Calculated properties

We ran PET-OMAD-S (machine-learned potential) on Au2InSb3 [P3m1, #156] and found that its lowest optical-branch frequency at the BZ center (negative for an imaginary mode) is 19.54 cm^-1. When HfO4Si [I41md, #109] is calculated with DFT-PBEsol, the lowest optical-branch frequency at the BZ center (negative for an imaginary mode) is -100.8 cm^-1, the mean electronic dielectric constant ε∞ is 4.360, the mean long-wavelength refractive index is 2.088 and the optical anisotropy Δn (ne − no) is 0.069. When HfO4Si (phase not stated) is measured, the electronic permittivity is 3.8. We ran DFT-PBE on ferruccite (NaBF4) [Cmcm] (+2% biaxial strain in the (001) plane) and found that its lowest optical-branch frequency at the BZ center (negative for an imaginary mode) is 32.75 cm^-1, its mean electronic dielectric constant ε∞ is 1.727 and its mean long-wavelength refractive index is 1.314. When unstrained NaBF4 (Cmcm) is measured, the refractive index is 1.301 (at 589 nm, middle principal value). We ran PET-OMat-S (machine-learned potential) on KNaCr2F8 [Immm] and found that its lowest optical-branch frequency at the BZ center (negative for an imaginary mode) is 91.90 cm^-1. When 1T-Se2Ti [P-3m1, #164] (4.5 GPa) is calculated with GFN1-xTB (tight binding) (remark: doubtful: it relaxed to a cell whose proportions differ from the given one's by over 8%), the lowest optical-branch frequency at the BZ center (negative for an imaginary mode) is 136.3 cm^-1. When AlAs3Ga2 [P3m1, #156] (+3% (0001) biaxial strain) is calculated with GFN1-xTB (tight binding), the lowest optical-branch frequency at the BZ center (negative for an imaginary mode) is 45.16 cm^-1. When CuZn2AlS4 [I-42m] is calculated with PET-MAD-S 1.6 (machine-learned potential), the lowest optical-branch frequency at the BZ center (negative for an imaginary mode) is 80.71 cm^-1. When BiO6Sr2Ta [Pmm2, #25] is calculated with revPBE, the lowest optical-branch frequency at the BZ center (negative for an imaginary mode) is -92.56 cm^-1. When C4HfTa3 [Pm-3m, #221] is calculated with DFT-PBEsol, the lowest optical-branch frequency at the BZ center (negative for an imaginary mode) is 156.9 cm^-1. We ran DFT-r2SCAN on SrAgAs [P63/mmc] (+2.4% uniaxial strain along [1-100]) and found that its lowest optical-branch frequency at the BZ center (negative for an imaginary mode) is 56.44 cm^-1. We ran DFT-PBE on GaO4ScZn [R3m, #160] (lattice parameters set to InGaZnO4 values) and found that its lowest optical-branch frequency at the BZ center (negative for an imaginary mode) is 99.16 cm^-1. We ran DFT-PBE on Cu3TeS3Cl [R3m] and found that its lowest optical-branch frequency at the BZ center (negative for an imaginary mode) is 54.13 cm^-1. We ran PBE+D3(BJ) on PbSeTeZn [Pmm2, #25] (lattice parameters set to CdZnSeTe values) and found that its lowest optical-branch frequency at the BZ center (negative for an imaginary mode) is -52.98 cm^-1. When CdSSeSn [R3m, #160] (lattice parameters set to SnGeSSe values) is calculated with DFT (LDA), the lowest optical-branch frequency at the BZ center (negative for an imaginary mode) is 78.47 cm^-1. We ran DFT-r2SCAN on ordered Sn0.25Si0.25Ge0.5 [P3m1, #156] (+2.4% uniaxial strain parallel to [11-20]) and found that its lowest optical-branch frequency at the BZ center (negative for an imaginary mode) is 44.12 cm^-1. We ran Stillinger-Weber (force field) on CdHgZnTe3 [P3m1] (-1.2% biaxial strain in the (0001) plane) and found that its lowest optical-branch frequency at the BZ center (negative for an imaginary mode) is 35.58 cm^-1. We ran bond-order (force field) on wurtzite CdSe [P63mc, #186] (+1.2% (0001) biaxial strain) and found that its lowest optical-branch frequency at the BZ center (negative for an imaginary mode) is 56.33 cm^-1. When ordered Sc0.5Al0.5N [R-3m, #166] (uniaxial ε_[11-20] = +3%, ε⊥ = 0) is calculated with DFT-r2SCAN, the lowest optical-branch frequency at the BZ center (negative for an imaginary mode) is 196.2 cm^-1. When anatase O2Ti is calculated with GFN1-xTB (tight binding), the lowest optical-branch frequency at the BZ center (negative for an imaginary mode) is -77.82 cm^-1. We ran DFT-PBEsol on rock salt LaP (+3% (001) biaxial strain) and found that its lowest optical-branch frequency at the BZ center (negative for an imaginary mode) is 117.4 cm^-1. We ran GFN1-xTB (tight binding) on SnSi2Ge3 [Imm2] (+2.4% biaxial strain in the (001) plane, other dimensions held) and found that its lowest optical-branch frequency at the BZ center (negative for an imaginary mode) is 59.15 cm^-1. When Cu2Ni [I4/mmm, #139] is calculated with DFT (LDA), the lowest optical-branch frequency at the BZ center (negative for an imaginary mode) is 170.3 cm^-1. We ran PBE+D3(BJ) on Al2AsBi [P-4m2, #115] and found that its lowest optical-branch frequency at the BZ center (negative for an imaginary mode) is 51.96 cm^-1. When 4H-CSi (+1.5% (0001) biaxial strain) is calculated with PET-OMat-S (machine-learned potential), the lowest optical-branch frequency at the BZ center (negative for an imaginary mode) is 192.1 cm^-1. We ran DFT-PBE on Mg4OSe3 [R3m] and found that its lowest optical-branch frequency at the BZ center (negative for an imaginary mode) is -82.47 cm^-1. When NiAgCu4 [R-3m] is calculated with MACE-MPA-0 (machine-learned potential), the lowest optical-branch frequency at the BZ center (negative for an imaginary mode) is 90.97 cm^-1. When GaIn2N3 [P-3m1, #164] (biaxially strained by +2.25% in the (10-10) plane, cell otherwise fixed) is calculated with GFN1-xTB (tight binding), the lowest optical-branch frequency at the BZ center (negative for an imaginary mode) is 46.85 cm^-1. We ran MACE-MPA-0 (machine-learned potential) on Ni3S2 [R32, #155] (-3% (0001) biaxial strain) and found that its lowest optical-branch frequency at the BZ center (negative for an imaginary mode) is 164.8 cm^-1. We ran PET-MAD-S 1.6 (machine-learned potential) on MgO6WZn2 [I4/m, #87] and found that its lowest optical-branch frequency at the BZ center (negative for an imaginary mode) is -289.0 cm^-1. We ran SevenNet-l3i5+D3(BJ) (machine-learned potential) on CGa2S [R3m, #160] and found that its lowest optical-branch frequency at the BZ center (negative for an imaginary mode) is 101.6 cm^-1. When Ba3Te7Zr2 [I4/mmm, #139] is calculated with MACE-MPA-0 (machine-learned potential), the lowest optical-branch frequency at the BZ center (negative for an imaginary mode) is -38.87 cm^-1. We ran DFT-PBE on CdS3Zn2 [P3m1, #156] (-2.4% (0001) biaxial strain) and found that its lowest optical-branch frequency at the BZ center (negative for an imaginary mode) is 44.90 cm^-1, its mean electronic dielectric constant ε∞ is 6.111 and its mean long-wavelength refractive index is 2.472.